r2SCAN gives the (0001) Zr2Al4C5 surface [R-3m, No. 166] a WF of 4.26 eV. r2SCAN gives the (210) surface of FeB-type MnB [Pnma] a WF of 4.89 eV. r2SCAN predicts that the (021) Y3Rh6Ga5 surface [Pmmn, No. 59] has a WF of 4.00 eV. r²SCAN+rVV10 gives the (10-13) NdAl2Ge2 surface [P-3m1, No. 164] a WF of 4.16 eV. r2SCAN gives the (20-21) surface of Zr3In [P63/mmc] a WF of 3.89 eV. r2SCAN gives the (110) Zr3Os surface [I-42m, No. 121] a WF of 3.56 eV. r2SCAN predicts that the (11-20) BaAg3Cd2 surface [P6/mmm, No. 191] has a WF of 3.50 eV. r2SCAN predicts that the (101) LiCuZrTe3 surface [Pnma, No. 62] has a WF of 4.60 eV. r2SCAN predicts that the (210) SrPtSn surface [Pnma, No. 62] has a WF of 3.19 eV. r2SCAN predicts that the (100) surface of Co3Ga7 [Im-3m] has a WF of 4.23 eV. PBEsol gives the (11-26) surface of Y2Ni3Ir [R-3m] (no spin) a WF of 3.64 eV. r²SCAN+rVV10 gives the (110) Ca7Tl2AlO2 surface [Cmmm, No. 65] a WF of 2.74 eV. r2SCAN gives the (210) A15 Nb3Al surface a WF of 4.09 eV. r2SCAN gives the (112) Pd5CdP surface [P4/mmm, No. 123] a WF of 4.80 eV. r2SCAN gives the (10-10) TlSb surface [P6_3mc, No. 186] a WF of 4.51 eV. When Pr (P63/mmc) is measured, the work function is 2.7 eV (value at 0 K). r²SCAN+rVV10 predicts that the (331) fcc Pr surface has a WF of 3.02 eV. r2SCAN gives the (10-11) Y2GaTe surface [R-3m, No. 166] a WF of 3.45 eV. r2SCAN gives the (10-12) ZrAgZn surface [P6_3/mmc, No. 194] a WF of 4.02 eV. r2SCAN gives the (001) surface of RePd [P4/mmm] a WF of 4.13 eV. r²SCAN+rVV10 predicts that the (100) Sc2Te surface [Pnma, No. 62] has a WF of 3.80 eV. r2SCAN gives the (20-21) TiMoAs2 surface [P-3m1, No. 164] a WF of 4.18 eV. PBEsol predicts that the (10-1) surface of Sr2Au3Bi [P21/m] has a WF of 3.84 eV. r²SCAN+rVV10 gives the (116) NbNi2Al5 surface [I4/mmm, No. 139] (spin-paired calculation) a WF of 4.44 eV. r2SCAN predicts that the (221) Ti3Sn surface [Pm-3n, No. 223] has a WF of 3.70 eV.